| formula | system | theory | remark | result |
|---|---|---|---|---|
| a-Ga₂O₃ | Ga atom (bonded to 5 O; 3.78 Å from the defect) at an O vacancy holding one H (charge +1; as H on metal; the missing O was bonded to 3 Ga; nearest metals Ga at 1.9 Å, Ga at 1.9 Å, Ga at 2.2 Å, Ga at 3.2 Å and Ga at 3.4 Å) | r2SCAN | such values missed their lab check; a learned potential made the glass | quadrupole interaction constant C_Q of the ⁷¹Ga nucleus -10.8 MHz; EFG asymmetry parameter η 0.85 |
| amorphous Ga-Zn oxide (Ga:Zn = 1:2) | Ga atom (bonded to 4 O; 3.21 Å from the defect) at an O vacancy holding two H (charge 0; as two H on metals; the missing O was bonded to 1 Ga and 3 Zn; nearest metals Zn at 2.0 Å, Ga at 2.2 Å, Zn at 2.3 Å, Zn at 2.3 Å and Ga at 3.3 Å) | LAK on r2SCAN geometries | such values missed their lab check; a learned potential made the glass | quadrupole interaction constant C_Q of the ⁷¹Ga nucleus -3.0 MHz |
| amorphous In-Ga-Zn oxide (In:Ga:Zn = 2:3:1) | Ga atom (bonded to 4 O at 1.84 to 1.96 Å), defect-free, quenched sample 3 | HSE06 on r2SCAN geometries | such values missed their lab check; a learned potential made the glass | quadrupole interaction constant C_Q of the ⁷¹Ga nucleus -24.7 MHz |
| a-In–Ga–Zn–O with cation ratio In:Ga:Zn = 1:3:6 | Ga atom (bonded to 4 O; 3.61 Å from the defect) at an O vacancy with one H 3.7 Å away (charge -1; as H on metal; the missing O was bonded to 1 Ga and 3 Zn; the metals nearest to the vacant site are Ga at 1.3 Å, Ga at 1.7 Å, Zn at 2.3 Å, Zn at 3.3 Å and Zn at 3.4 Å) | HSE06 on r2SCAN geometries | such values missed their lab check; a learned potential made the glass; metals trap two of the electrons, and in HSE06 such forms are almost never as stable as charge +1 | quadrupole interaction constant C_Q of the ⁷¹Ga nucleus 12.9 MHz |
| a-In–Ga–Zn–O with cation ratio In:Ga:Zn = 3:2:1 | Ga atom (bonded to 4 O; 2.33 Å from the defect) at interstitial H (charge -1; as a hydroxyl; nearest metals Ga at 2.3 Å, Ga at 2.6 Å, Zn at 2.6 Å, Ga at 2.7 Å and In at 2.9 Å) | r2SCAN | such values missed their lab check; a learned potential made the glass; it may ionize in a larger cell; metals trap two of the electrons, and in HSE06 such forms are almost never as stable as charge +1 | quadrupole interaction constant C_Q of the ⁷¹Ga nucleus 25.0 MHz; EFG asymmetry parameter η 0.72 |
| amorphous indium gallium oxide with an atomic In:Ga ratio of 1:1 | Ga atom (bonded to 5 O; 3.47 Å from the defect) at an O vacancy (charge 0; the missing O was bonded to 3 In and 1 Ga; nearest metals Ga at 1.5 Å, In at 2.0 Å, In at 2.4 Å, In at 2.5 Å and Ga at 3.5 Å) | LAK on r2SCAN geometries | such values missed their lab check; a learned potential made the glass | quadrupole interaction constant C_Q of the ⁷¹Ga nucleus -11.5 MHz |
| amorphous gallium zinc oxide with an atomic Ga:Zn ratio of 2:1 | Ga atom (neighbours O at 1.83, 1.85 and 1.94 Å; H at 1.58 Å; nearest metal Ga at 2.95 Å; 1.58 Å from the defect) at interstitial H (charge -1; as H on metal; nearest metals Ga at 1.6 Å, Zn at 2.1 Å, Zn at 2.8 Å, Ga at 2.9 Å and Zn at 3.5 Å) | r2SCAN | such values missed their lab check; a learned potential made the glass; usually not the lowest form at this charge; includes a lasting rearrangement of the glass; the sign means little, as η is near 1 | quadrupole interaction constant C_Q of the ⁷¹Ga nucleus 15.5 MHz; EFG asymmetry parameter η 1 |
| amorphous gallium zinc oxide with an atomic Ga:Zn ratio of 5:1 | Ga atom (bonded to 4 O; 3.76 Å from the defect) at an O vacancy with one H 2.1 Å away (charge -1; as H on metal; the missing O was bonded to 3 Ga; the metals nearest to the vacant site are Ga at 1.5 Å, Ga at 1.7 Å, Ga at 2.5 Å, Ga at 3.5 Å and Zn at 3.5 Å) | LAK on r2SCAN geometries | such values missed their lab check; a learned potential made the glass; metals trap two of the electrons | quadrupole interaction constant C_Q of the ⁷¹Ga nucleus 5.8 MHz |
| amorphous In-Ga-Zn oxide (In:Ga:Zn = 4:1:1) | Ga atom (bonded to 4 O; 3.96 Å from the defect) at an O vacancy (charge 0; the missing O was bonded to 3 In and 1 Zn; nearest metals In at 1.9 Å, In at 2.2 Å, Zn at 2.5 Å, In at 2.6 Å and Ga at 3.2 Å) | r2SCAN | such values missed their lab check; a learned potential made the glass | quadrupole interaction constant C_Q of the ⁷¹Ga nucleus 22.4 MHz; EFG asymmetry parameter η 0.74 |
| amorphous In-Ga-Zn oxide (In:Ga:Zn = 1:1:2) | Ga atom (neighbours O at 1.81, 1.86, 1.87 and 1.88 Å; nearest metal Ga at 3.06 Å; 2.45 Å from the defect) at interstitial H (charge +1; as a hydroxyl; nearest metals Ga at 2.5 Å, Zn at 2.6 Å, Ga at 2.7 Å, In at 2.7 Å and In at 2.8 Å) | LAK on r2SCAN geometries | such values missed their lab check; a learned potential made the glass; includes a lasting rearrangement of the glass | quadrupole interaction constant C_Q of the ⁷¹Ga nucleus -11.5 MHz; EFG asymmetry parameter η 0.70 |
| a-In–Ga–Zn–O with cation ratio In:Ga:Zn = 1:3:2 | Ga atom (bonded to 4 O; 3.44 Å from the defect) at an O vacancy holding two H (charge +2; as one H on metal and a hydroxyl; the missing O was bonded to 2 Ga and 2 Zn; nearest metals Zn at 1.5 Å, Ga at 1.9 Å, Zn at 2.2 Å, Ga at 2.3 Å and Ga at 3.3 Å) | HSE06 on r2SCAN geometries | such values missed their lab check; a learned potential made the glass | quadrupole interaction constant C_Q of the ⁷¹Ga nucleus -13.4 MHz |
| a-In–Ga–Zn–O with cation ratio In:Ga:Zn = 1:4:1 | Ga atom (bonded to 4 O at 1.82 to 1.90 Å), defect-free, melt-quenched sample 5 | HSE06 on r2SCAN geometries | such values missed their lab check; a learned potential made the glass | quadrupole interaction constant C_Q of the ⁷¹Ga nucleus -15.5 MHz |
| amorphous indium gallium oxide with an atomic In:Ga ratio of 1:5 | Ga atom (bonded to 4 O; 3.90 Å from the defect) at an O vacancy (charge 0; the missing O was bonded to 2 In and 2 Ga; nearest metals Ga at 1.0 Å, Ga at 2.2 Å, In at 2.2 Å, In at 2.8 Å and Ga at 3.2 Å) | HSE06 on r2SCAN geometries | such values missed their lab check; a learned potential made the glass; the sign means little, as η is near 1 | quadrupole interaction constant C_Q of the ⁷¹Ga nucleus -23.3 MHz |
| amorphous In-Ga oxide (In:Ga = 1:2) | Ga atom (bonded to 4 O; to 5 O without the defect; 2.44 Å from the defect) at an O vacancy holding one H (charge -1; as H on metal; the missing O was bonded to 1 In and 2 Ga; nearest metals Ga at 1.8 Å, In at 2.1 Å, Ga at 2.4 Å, In at 3.0 Å and Ga at 3.6 Å) | r2SCAN | such values missed their lab check; a learned potential made the glass; it may ionize in a larger cell; metals trap two of the electrons, and in HSE06 such forms are almost never as stable as charge +1 | quadrupole interaction constant C_Q of the ⁷¹Ga nucleus 21.0 MHz; EFG asymmetry parameter η 0.22 |
| a-In–Ga–Zn–O with cation ratio In:Ga:Zn = 1:2:1 | Ga atom (bonded to 5 O; 3.79 Å from the defect) at interstitial H (charge -1; as H on metal; nearest metals Zn at 1.6 Å, Zn at 1.8 Å, Zn at 2.9 Å, In at 3.3 Å and Ga at 3.5 Å) | LAK on r2SCAN geometries | such values missed their lab check; a learned potential made the glass; usually not the lowest form at this charge; includes a lasting rearrangement of the glass | quadrupole interaction constant C_Q of the ⁷¹Ga nucleus 34.1 MHz |
| a-In–Ga–Zn–O with cation ratio In:Ga:Zn = 1:1:4 | Ga atom (bonded to 4 O; 3.08 Å from the defect) at an O vacancy holding two H (charge 0; as two H on metals; the missing O was bonded to 2 In and 2 Zn; nearest metals In at 2.0 Å, Zn at 2.1 Å, Zn at 2.2 Å, In at 2.9 Å and Ga at 3.1 Å) | HSE06 on r2SCAN geometries | such values missed their lab check; a learned potential made the glass | quadrupole interaction constant C_Q of the ⁷¹Ga nucleus 20.9 MHz |